r2SCAN gives Y6CoTe2 in No. 38 (elements: Co and Te) an energy of the cheapest swap of Co and Te of 1.66 eV.